{"compound": "MFM capacitor at V = 0 (film: Pca21 HfO₂ (111), both electrodes: Ru (0001))", "system": "6 cation planes thick, hcp Ru strained to fit the film, abrupt single-domain model, polarization counted from cubic fluorite, with 1/2 O removed and 1/2 F added for each outermost cation at its top interface, polarized toward the top interface, planes counted from the interface that the polarization points away from", "method": "r2SCAN+rVV10", "remark": "not checked against measurements", "density of states at the Fermi level in cation plane 1 [per eV per cation]": 0.12, "density of states at the Fermi level in cation plane 2 [per eV per cation]": 0.0059, "density of states at the Fermi level in cation plane 3 [per eV per cation]": 0.00030, "density of states at the Fermi level in cation plane 4 [per eV per cation]": 0.00034, "density of states at the Fermi level in cation plane 5 [per eV per cation]": 0.0080, "density of states at the Fermi level in cation plane 6 [per eV per cation]": 0.20}